Simulation summary

Cd₆S₃Se₂Te in P4/mmm, at 2 GPa by PBE+D3(BJ) (remark: doubtful) → DOS within ~0.4 eV of EF 0.148 states/eV per atom
CuFe₅Se₆ in P3̄m1, uniaxial strain ε = -3% along [112̄0] by RPBE → DOS within ~0.4 eV of EF 0.950 states/eV per atom, DOS spin polarization near EF -30.90 %, largest single-site spin moment (m_max) 2.142 μ_B
YSc₄AlN₆ in P4mm, ε_biax = -1% in the (001) plane by GGA-PBEsol (remark: doubtful: the average over energy may be far from the value at the Fermi level itself, and can even change the other way) → DOS within ~0.4 eV of EF 0.036 states/eV per atom
Ge₆SiC₅ in Cm, at 8 GPa by DFT-LDA → DOS within ~0.4 eV of EF 0.188 states/eV per atom
Nb₈Ni₂SnSi in P422, ε_biax = +1.5% in the (110) plane by vdW-DF → DOS within ~0.4 eV of EF 0.924 states/eV per atom
Ta2V3Si in P63/mmc, +1.5% biaxial strain in the (0001) plane by r²SCAN → DOS within ~0.4 eV of EF 1.008 states/eV per atom, total energy per atom referenced to zero strain 5.856 meV/atom, average of the two in-plane principal stresses (tension taken as positive) 3.879 GPa
Ti2TaCo6Pt3 in Pmm2 by AM05 → DOS within ~0.4 eV of EF 0.909 states/eV per atom
HfTa4W2C7 in R3m by r²SCAN → DOS within ~0.4 eV of EF 0.324 states/eV per atom